First-principles data

According to DFT-HSE06, MgCd$_3$Zn$_2$Te$_2$Se$_4$ (Cm) has a heat of formation of -0.79 eV per atom.